Simulation summary

The (102) surface of Pd5InP [P4/mmm] was studied in r2SCAN, where its work function Φ equals 4.44 eV.

Within r2SCAN, the (011) surface of MnPd3Ge2 [Pnma] is found to have a work function Φ of 4.16 eV.